When one impact of a neutral 25 eV Ar atom on p(2×2)-reconstructed Si(100) (initially bare, buckled dimers) after an uptake of 13.5 F atoms nm⁻² (incident along the normal, aimed at a point 0.1 Å from the middle of the widest gap between the top atoms, on a line that passes 1.44 Å from F 0.5 Å below the top and 0.89 Å from Si 3.5 Å below the top, slab at 0 K, depths below the host's highest atom, negative above it) is calculated with r²SCAN molecular dynamics (remark: one trajectory, not a mean), the slab kinetic energy at 1.2 fs is 0.00 eV, the slab kinetic energy at 7.1 fs is 0.00 eV, the slab kinetic energy at 13 fs is 0.00 eV, the slab kinetic energy at 19 fs is 0.04 eV, the slab kinetic energy at 25.2 fs is 0.78 eV and the slab kinetic energy at 31.9 fs is 2.89 eV.

When one impact of a neutral 15 eV He atom on bare W(100) slab (incidence along the surface normal, impact parameters of 1.18 Å and 1.79 Å with respect to two first-layer W atoms, surface temperature 0 K, depth counted downward from the top host atom) is calculated with r²SCAN molecular dynamics (remark: one trajectory, not a mean), the slab kinetic energy at 0.5 fs is 0.00 eV, the slab kinetic energy at 2.9 fs is 0.00 eV, the slab kinetic energy at 5.3 fs is 0.00 eV, the slab kinetic energy at 7.8 fs is 0.00 eV, the slab kinetic energy at 10.5 fs is 0.02 eV and the slab kinetic energy at 11.1 fs is 0.04 eV.

We ran r²SCAN molecular dynamics on one impact of a neutral 6.8 eV Xe atom on bare Pt(111) (incident at 45° from the normal, on a line that passes 1.40 Å from Pt at the top and 1.12 Å from Pt at the top, slab at 0 K, depths below the host's highest atom, negative above it) (remark: one trajectory, not a mean) and found that its slab kinetic energy at 1.3 fs is 0.00 eV, its slab kinetic energy at 24 fs is 0.00 eV, its slab kinetic energy at 44.4 fs is 0.00 eV, its slab kinetic energy at 64.8 fs is 0.00 eV, its slab kinetic energy at 85.7 fs is 0.01 eV and its slab kinetic energy at 107.9 fs is 0.12 eV.

We ran r²SCAN molecular dynamics on one impact of a neutral 25 eV Ne atom on GaN(0001), with three Cl for every four top Ga atoms (target at 0 K, bombarded at normal incidence, line of incidence 1.42 Å from Cl (1.8 Å above the surface) and 0.16 Å from Ga (0.1 Å deep), depth zero at the highest host atom, negative on the vacuum side) (remark: one trajectory, not a mean) and found that its slab kinetic energy at 145.8 fs is 6.41 eV and its slab kinetic energy at 270.8 fs is 6.30 eV.